Simulation summary

r2SCAN+rVV10 run on C2H3K2O5P (P2_1/c, #14) finished: elastic stiffness C46 = 5.4 GPa
r2SCAN run on Sc2Fe3Cu (P63/mmc) finished: reflectivity at 450 nm = 53 %, reflectivity at 550 nm = 52 %, reflectivity at 633 nm = 56 %, reflectivity at 650 nm = 56 %